DFT results

At the BEEF-vdW level, the (010) face of Bi2ZnO4 (C2/m, monoclinic) (6.8 Å film) shows a computed direct gap Eg,dir of 2.587 eV.